DFT results

- Ir3Fe3Cu2 in No. 65: GGA-PBEsol atomic volume 12.4 Å³/atom